{"formula": "cubic LiI", "xc": "r2SCAN meta-GGA", "a-axis lattice constant [Å]": 5.996, "density ρ [g/cm³]": 4.124, "⟨dNN⟩ [Å]": 2.998, "mean nearest-neighbour (NN) distance of lithium for a coordination number of 6 [Å]": 2.998, "experiment": "a = 6 Å (rock salt, X-ray diffraction), density = 4.061 g/cm³ (NaCl structure, 298 K, X-ray density, X-ray diffraction)"}